DFT results

formula  symmetry  system  method  result
tetragonal Cu1 N3  I41/amd, tetragonal  -  HSE06+D3  volume per atom 13.2 A^3/atom
hexagonal Ba1 O3 Pt1  P63cm, hexagonal  temperature: 300  r2SCAN  c-axis lattice thermal conductivity at 300 K from the Boltzmann transport equation with r2SCAN 23.54 W m⁻¹ K⁻¹
monoclinic Ba3 F1 Ga1 H1 N3  Cc, monoclinic  -  r2SCAN  volume per atom 18.2 A^3/atom
tetragonal Co1 Ni1 V2  I4/mmm, tetragonal  -  OFR2  total magnetic moment per atom 0.00 μ_B/atom
hexagonal Ga3 Mo2 S7  P-6, hexagonal  -  r2SCAN+rVV10  volume per atom 20.7 A^3/atom
orthorhombic Ca1 O3 Pd1  Cmcm, orthorhombic  -  HSE06  calculated minimum direct band gap 2.53 eV
Al4GeP4S  P3m1  -  HSE06+D3  calculated electronic band gap 0.52 eV
Li2CN2  I4/mmm  -  r2SCAN  electronic dielectric constant 2.63; frequency of the lowest-lying optical mode 290 cm^-1; highest zone-centre phonon wavenumber with the longitudinal-optical (LO) correction 2215 cm^-1; dielectric factor 1/ε∞ − 1/ε0 in the Fröhlich coupling 0.181
orthorhombic perovskite CaCoO3(001) surface  -  -  r2SCAN  work function φ 5.66 eV
orthorhombic Ag1 As1 Ga3 S2 Sb1  Pmc21, orthorhombic  -  HSE06  calculated minimum direct band gap 0.62 eV; calculated band gap including spin-orbit coupling 0.59 eV; crystal density 5.02 g/cc; E_hull (compound itself excluded from the hull) 46 meV per atom
monoclinic Be1 N1 O2 P1  Cc, monoclinic  -  HSE06  calculated electronic band gap 6.96 eV
rhombohedral P2 S1 Y4  R-3m, rhombohedral  -  r2SCAN, from the optical spectrum  ω_p,intra 2.76 eV